First-principles data

We ran DFT-HSE06 on a S dopant on an O site (site 1 of 2) in Ca5VO6 in C2/m, #12 (1 out of 24) (remark: not the ground state) and found that its substitution energy is 3.2 eV. When a (10-10)-oriented surface of La3Bi2Se in P-3m1, #164 (11.7-Å-thick slab) is calculated with DFT-PBEsol, the work function is 3.2 eV. We ran rSCAN on BiSbSeTe2 in R3m (remark: doubtful: it includes the strain energy of another functional's geometry) and found that its formation energy is -0.2 eV per atom. We ran r2SCAN-L on a Pb dopant on a Bi site in PtBiSe in P213, #198 (1 out of 8) (remark: doubtful: it includes the strain energy of another functional's geometry) and found that its substitution energy is -0.2 eV. We ran DFT-r2SCAN on a neutral Ca vacancy (next to 2 Ba, 6 Ca and 4 Sr) in Ba3Sr3Ca8 in P-1, #2 (simulation box of 28 atoms) and found that its density of states within about 0.4 eV of the Fermi level is 1.291 states/eV per atom. When VCrCl4I2 in C2/m is calculated with optPBE-vdW (remark: not the ground state), the volume is 29 Å³ per atom. When a (0001)-oriented surface of Ti4Al3 in P63/m, #176 (4.5-Å-thick slab) is calculated with DFT-r2SCAN, the density of states within about 0.2 eV of the Fermi level is 1.472 states/eV per atom. We ran mBEEF on barium silicide in P6/mmm, #191 and found that its density of states within about 0.4 eV of the Fermi level is 0.508 states/eV per atom. When a neutral Mo-on-Os antisite in LiMoOsAl in F-43m (32-atom cell, from the pure elements) is calculated with revTPSS (remark: doubtful: it includes the strain energy of another functional's geometry), the formation energy is 1.7 eV. We ran MACE-MPA-0 (machine-learned potential) on Ge3C in R-3m (remark: without LO-TO splitting) and found that its highest zone-center phonon frequency is 505 cm⁻¹. We ran optB88-vdW on Hf2TeSe in Pc and found that its calculated band gap is 0.0 eV. When a (010)-oriented surface of PtCu2Al in C2/m, #12 (8.3-Å-thick slab) is calculated with DFT (LDA) (remark: doubtful), the density of states within about 0.2 eV of the Fermi level is 0.386 states/eV per atom. When Ta5Ti3C8 in R3m, #160 is calculated with rev-vdW-DF2, the density of states within about 0.4 eV of the Fermi level is 0.291 states/eV per atom. We ran PBEsol+D3(BJ) on 1T-silicon ditelluride (remark: doubtful) and found that its density of states within about 0.4 eV of the Fermi level is 0.429 states/eV per atom. We ran DFT-HSE06 on Y5GaAl4 in P4/mmm (remark: doubtful: it includes the strain energy of another functional's geometry) and found that its formation energy is -0.5 eV per atom. We ran DFT-PBEsol on a 2D sheet of Bi2Sb2TeSe5 and found that its calculated band gap is 0.6 eV. When Fe2Co3Pt5 in P4/mmm is calculated with DFT-PBEsol, the density of states within about 0.2 eV of the Fermi level is 0.993 states/eV per atom, the spin polarisation near the Fermi level is -57.82 %, the shear modulus (Hill average) is 118.0 GPa, the Young's modulus (Hill average) is 304.7 GPa, the elastic constant C11 is 453.3 GPa and the elastic constant C12 is 108.3 GPa. We ran DFT-PBEsol on the neutral O self-interstitial in VAl4O7 in Cmcm, #63 (simulation box of 24 atoms) and found that its calculated gap between filled and empty levels is 0.048 eV. When AgNO3 in P21212 is calculated with DFT-HSE06, the calculated band gap is 4.0 eV. We ran DFT-r2SCAN on a neutral S vacancy (next to 3 Cd and 1 Zn) in CdZn3S2Te2 in P3m1, #156 (32-atom cell, μi = μi(pure element)) and found that its formation energy is 3.4 eV. We ran DFT (LDA) on Pt2AuCu2Pd3 in C2/m, #12 and found that its density of states within about 0.4 eV of the Fermi level is 0.944 states/eV per atom. We ran HSEsol on a neutral As-on-P antisite in Y8As4P3S in R-3m (32-atom cell) and found that its density of states within about 0.4 eV of the Fermi level is 0.147 states/eV per atom. When YIrZn in Cmcm, #63 is calculated with DFT-HSE06, the calculated band gap is 0.0 eV. When a (100)-oriented surface of LaVNiP2 in I-4m2, #119 (3.8-Å-thick slab) is calculated with DFT-PBEsol, the density of states within about 0.2 eV of the Fermi level is 0.274 states/eV per atom, the spin polarisation near the Fermi level is 78.03 % and the largest spin moment on one atom is 1.627 μB. When La2Ni in C2/m is calculated with PET-OMat-S (machine-learned potential) (remark: without LO-TO splitting), the highest zone-center phonon frequency is 146 cm⁻¹. We ran DFT-r2SCAN on P substituting for N (site 4 of 6) in TiTa3W2N6 in P3m1 (16.7% P) and found that its lattice constant a is 2.961 Å, its lattice constant c is 17.59 Å, its mean distance from the doped site to its 6 nearest neighbours is 2.420 Å and its change in volume per atom is 6.207 %. When neutral antisite Cu on the Mg sublattice in Mg2ScCu9 in C2/m, #12 (36-atom cell, μi = μi(pure element)) is calculated with PET-MAD-S 1.6 (machine-learned potential), the formation energy is 0.8 eV. We ran TASK on a (101)-oriented surface of BaYCo4P4 in P4/mmm, #123 (3.5-Å-thick slab) and found that its calculated band gap is 0.0 eV. When a (11-20)-oriented surface of TiPt2Al4 in R-3m, #166 (10.7-Å-thick slab) is calculated with DFT-PBEsol, the work function is 4.6 eV. We ran DFT-r2SCAN on neutral antisite Al on the Sr sublattice in Sr2Pt4AlSi3 in P-4m2, #115 (30-atom cell, μi = μi(pure element)) and found that its formation energy is 3.1 eV. We ran PET-MAD-S 1.6 (machine-learned potential) on HfZrTiS3Se3 in Cm, #8 (remark: doubtful: it includes the strain energy of another functional's geometry) and found that its formation energy is -1.6 eV per atom. We ran MACE-MPA-0 (machine-learned potential) on a Ti dopant on a vanadium site in L21 VNi2Ga (1 out of 8) and found that its substitution energy is -1.0 eV.